First-principles data

Tetrakis(dimethylamido)hafnium adsorbed on a full inhibitor layer of 1-hexene (bound by BuCHCH2 → C6H11* + ½ H2; 4.4 per nm²), less one molecule per cell, on clean Ru(0001) (A = 1.57 nm² per cell) was studied in optB88-vdW//r2SCAN+rVV10 (remark: not checked against measurements), where its molecular adsorption energy (negative if bound) equals -1.36 eV.
Within transition-state theory on optB88-vdW//r2SCAN+rVV10, the reaction O-H* + Ru(cymene)(chd) → O-Ru(cymene)(chd·H)* (Ru(cymene)(chd) = (1,3-cyclohexadiene)(p-cymene)ruthenium) on TiN(111), with a full layer of O in the places of the next N, and H on one O in three (0.93 nm² cell, gas at 10 Pa) (remark: r2SCAN+rVV10 missed its lab check on sticking probabilities; a higher saddle may lie on the way; crowded by its periodic images; the product can fall back, so it assumes a further step that takes 1 s) is found to have a log10 of the net rate per site in s⁻¹, ignoring competing reactions (150 °C) of -5.8, a log10 of the net rate per site in s⁻¹, ignoring competing reactions (250 °C) of -5.5, a log10 of the net rate per site in s⁻¹, ignoring competing reactions (350 °C) of -7.0 and a log10 of the net rate per site in s⁻¹, ignoring competing reactions (450 °C) of -8.1.
Tetrakis(dimethylamido)hafnium adsorbed on a full inhibitor layer of 1-octanethiol (bound by OctSH + OH* → C8H17S* + H2O; 4.2 per nm²) on a-HfO2 with a surface OH coverage of 6.7 per nm² (A = 1.19 nm² per cell) was studied in transition-state theory on HSE06-D3(BJ)//r2SCAN+rVV10 (remark: not checked against measurements; one patch of a glass that a learned potential made; with estimated vibrations), where its log10 of the rate constant of molecular desorption in s⁻¹ (150 °C) equals 12.7.
The reaction O-H* + Mo(PhEt)2 → O-Mo(PhEt)(PhEt·H)* (Mo(PhEt)2 = bis(ethylbenzene)molybdenum) on α-cristobalite SiO2(101) with 4.9 single silanols per nm² (1.63 nm² cell, gas at 10 Pa) was studied in transition-state theory on optB88-vdW//r2SCAN+rVV10 (remark: r2SCAN+rVV10 missed its lab check on sticking probabilities; a lower path may exist), where its Arrhenius activation energy of the reaction from the adsorbed state (250 °C) equals 1.23 eV, its log10 of the rate constant of the reaction from the adsorbed state in s⁻¹ (250 °C) equals -0.1, its log10 of the reverse rate constant in s⁻¹ (250 °C) equals 4.0 and its log10 of the forward rate per site in s⁻¹, ignoring the reverse reaction (250 °C) equals -3.5.
Within transition-state theory on r2SCAN+rVV10, the reaction MoCl5 → MoCl4* + Cl* at a full inhibitor layer of pinacolborane (bound by HBpin → BC6H12O2* + ½ H2; 2.7 per nm²), less one molecule per cell, on clean W(110) (surface cell area 1.48 nm², p = 10 Pa) (remark: not checked against measurements; from a constrained structure, not a true saddle; other bonds change too; with estimated vibrations) is found to have a log10 of the reverse rate constant in s⁻¹ (400 °C) of 0.4.
The reaction C4H10O3P* → C4H10O2P* + O* at a full inhibitor layer of butylphosphonic acid (bound by BuPO3H2 → PC4H10O3* + ½ H2; 5.4 per nm²) on clean Cu(111) (A = 1.48 nm² per cell) was studied in transition-state theory on r2SCAN+rVV10 (remark: this method missed its lab check on layers' densities and losses; other bonds change too; the products may lie far above their lowest places; with estimated vibrations), where its log10 of the reverse rate constant in s⁻¹ (250 °C) equals 10.1.